Crystal, Space group, Case, Theory, Remark, Result
MgHg2ZnSe4, P-42m, -, r2SCAN, without LO-TO splitting, highest zone-center phonon 283 cm⁻¹
SnGe2, P-3m1, -0.5% biaxial strain in the (0001) plane, PBEsol, -, "density of states within about 0.2 eV of the Fermi level 0.057 states/eV per atom; energy relative to the unstrained cell 0.519 meV/atom; mean in-plane stress, positive in tension -0.646 GPa"
In2GaAsSb2, P-4m2, at 6 GPa, HSE06, -, calculated band gap 0.69 eV
PbHg2MgS4, I-4, -, PBEsol, -, elastic constant C33 61.72 GPa; elastic constant C44 2.94 GPa; highest zone-centre vibration of the computed cell 318.0 cm⁻¹; Poisson's ratio (Hill average) 0.452; longitudinal speed of sound in a polycrystal 3.167 km/s; transverse speed of sound in a polycrystal 0.941 km/s
AlPdNiIn, F-43m, -, PBEsol, doubtful: two programs disagree under PBEsol, phonon-limited resistivity at 300 K 12.4 μΩ cm
NaAgLiRhH6, P3m1, -, LDA, -, formation energy -0.31 eV per atom
Ba2CaS3, Immm, -, v2-sregTM, -, calculated band gap 2.26 eV
Ga2AlAs3, I-4m2, -, HSE06, -, calculated band gap 1.77 eV
Mo3AlGa2Sb3, Fmm2, -, r2SCAN, -, density of states within about 0.2 eV of the Fermi level 0.104 states/eV per atom
CuPd2In3, P4/mmm, -, HSEsol+SOC, -, volume 16.7 Å³ per atom
PbMoF6, R-3, -, optB86b-vdW, -, density of states within about 0.2 eV of the Fermi level 0.967 states/eV per atom; spin polarisation near the Fermi level 100 %; largest spin moment on one atom 1.679 μB
TlGa2AlAs4, I-42m, -, r2SCAN+SOC, -, calculated band gap 0.51 eV
VMoF6, R-3, uniaxially strained by +1.5% along [11-20], HSE06, -, lattice constant a 5.346 Å; lattice constant c 13.71 Å; density 3.808 g/cm³; mean distance to the nearest neighbour 1.954 Å; shortest distance from F to its first shell of neighbours 1.940 Å; longest distance from F to its first shell of neighbours 2.048 Å
tetragonal Pt2Si, -, shear strain of +3.6% between the [110] and [001] directions, optB88-vdW, -, density of states within about 0.2 eV of the Fermi level 0.246 states/eV per atom; mean Fermi velocity 10.84 10⁵ m/s; energy relative to the unstrained cell 2.947 meV/atom; shear stress 1.625 GPa
Sc2S3, R-3c, (11-20) in-plane biaxial strain of +0.8%, LDA, -, "energy relative to the unstrained cell 1.000 meV/atom; mean in-plane stress, positive in tension 0.991 GPa"
ScZrRuAu, P4mm, -, MACE-MPA-0 (machine-learned potential), -, elastic constant C44 41.81 GPa; Poisson's ratio (Hill average) 0.352; longitudinal speed of sound in a polycrystal 4.207 km/s; transverse speed of sound in a polycrystal 2.011 km/s; elastic Debye temperature 254.3 K